## Y₂Al (P6₃/mmc, no. 194)
r2SCAN results
μ_0M_s: 0.11 T
spin polarization ratio at the Fermi level: 54 %

## Ta₄NiGe (P4/mcc, no. 124)
r2SCAN results
density of states at the Fermi level with spin-orbit coupling: 0.60 per eV per atom

## Zr₃TiCo₃ (C2/m, no. 12)
r2SCAN results
Fermi-level density of states: 0.71 per eV per atom

## Ba₂Co₉O₁₄ (R-3, no. 148)
r2SCAN+U results
Ba 5p orbital occupancy per atom: 5.9
centroid of the occupied Ba 5p PDOS (E_VBM = 0): -11.49 eV
Co 3d orbital occupancy per atom: 7.2
centroid of the occupied Co 3d PDOS (E_VBM = 0): -2.52 eV
O 2p orbital occupancy per atom: 5.1
centroid of the occupied O 2p PDOS (E_VBM = 0): -3.46 eV

## HfWMn (Imma, no. 74)
r2SCAN results
V_zz at the Hf nucleus: -4.87 ×10²¹ V/m²
Hf quadrupolar asymmetry parameter η_Q: 0.98
size of the Hf NMR quadrupolar coupling C_Q: 397 MHz
highest Hf NQR frequency: 76.3 MHz
V_zz at the W nucleus: 8.24 ×10²¹ V/m²
W quadrupolar asymmetry parameter η_Q: 0.26

## ScNiPdSi3 (I4/mmm)
r2SCAN results
mean atomic volume: 15 A^3/atom

## Co₂NiGa (Cmcm, no. 63)
r2SCAN results
enthalpy of formation: -0.1 eV per atom

## Pb₂SnAt₆ (C2/m, no. 12)
r2SCAN+rVV10 results
mean atomic volume: 44 A^3/atom

## C₄H₈N₁₀O₆ (P-1, no. 2)
r2SCAN+rVV10 results
Bader partial charge averaged over C sites: 0.79 e
Bader partial charge averaged over H sites: 0.50 e
Bader partial charge averaged over O sites: -0.50 e
Bader partial charge averaged over N sites: -0.42 e

## AgRuO₃ (R-3c, no. 167)
r2SCAN shifted to the HSE06 gap results
zero-frequency electronic refractive index: 3.18
high-frequency dielectric constant: 10.1
index of refraction at 589 nm: 3.91
birefringence Δn at long wavelengths: 0.305
birefringence at 589 nm: 0.064
photon energy hν at the 1 per micron onset of direct absorption: 1.68 eV

## SrSc4Al5 (P4/mmm)
r2SCAN results
width of the energy range where the principal components of Re ε differ in sign: 0.17 eV
average interband ε₂ between 800 and 2500 nm: 28

## MgMnV₂O₆ (C2/c, no. 15)
r2SCAN+U results
V_zz at the Mg nucleus: -0.96 ×10²¹ V/m²
Mg quadrupolar asymmetry parameter η_Q: 0.44
size of the Mg NMR quadrupolar coupling C_Q: 4.63 MHz
highest Mg NQR frequency: 1.34 MHz
V_zz at the Mn nucleus: -2.01 ×10²¹ V/m²
Mn quadrupolar asymmetry parameter η_Q: 0.74